Calculated properties

At the r²SCAN level, monoclinic NaAc(TeO$_3$)$_2$ (C2/c, No. 15) shows an energy above hull of 42 meV/atom, a cohesive energy of 4.58 eV/atom, a density of 5.63 g/cm³ and a formation energy with spin-orbit coupling of -1.945 eV/atom. According to r²SCAN+U, tetragonal LiNiIrF$_6$ (P4$_2$nm, No. 102) has a distance to the next valence band of its spin of 0.00 eV. At the r²SCAN level, cubic ScZrCoIr (F-43m, No. 216) shows a bulk modulus of 157 GPa. At the HSE level, SrPbHgO2Cl2 (Cm) shows a computed least direct gap of 4.09 eV, a computed band gap with spin-orbit coupling of 3.75 eV and a computed least direct gap with spin-orbit coupling of 3.86 eV.